According to LDA, a (100) slab of Ni₂AlBi intermetallic [Pmn2₁] (d_slab = 7.9 Å) has a density of states within about 0.2 eV of the Fermi energy of 0.536 states/eV per atom.

At the mBJ level, potassium hexafluorobismuthate(V) [P4₂/mcm] shows a calculated largest E_g near the Fermi energy of 7.236 eV and a calculated HOMO-LUMO energy gap ΔE_HL of 4.912 eV.